DFT results

Cr3SnN (chromium tin nitride) in P-4m2; r²SCAN; magnitude of the Cr spin magnetic moment with spin-orbit coupling 2.65 μB
intermetallic Ti6IrAu in Pm-3; r²SCAN; real part of the dielectric function at 633 nm -9.7; imaginary part of the dielectric function at 633 nm 24
Hf5Co4Pt in P4/mmm; r²SCAN; mean Bader effective charge QB of Hf 1.44 e; mean Bader effective charge QB of Co -1.35 e; mean Bader effective charge QB of Pt -1.81 e
intermetallic Mn2Fe3Al4 in P-3m1; r²SCAN; on-site magnetic moment m_Mn 3.29 μB